First-principles data

HSE06 gives RhV3Hf2 (R-3m, rhombohedral) a computed energy band gap of 0.00 eV.
OFR2 gives Cu3AgBr4Cl4 (C2/m) a D(E) averaged from about 0.4 eV below to about 0.4 eV above EF of 0.410 states/eV per atom, a DOS spin polarization near EF of -31.43 % and a largest single-site spin moment (m_max) of 0.501 μ_B.